Computed values

* AmCaFe2O6 (space group #4): r²SCAN+U effective mass of holes in the b direction 8.1 mₑ, m* of holes at 2° from the c-axis 9.5 mₑ, hole effective mass at 2° from the normal to the bc plane 19 mₑ
* Cl2Fe2O5Sr3 (space group #139): r²SCAN+U shifted to the HSE06 gap n(E ⊥ c) at 589 nm 2.06, index of refraction along c at a wavelength of 589 nm 2.00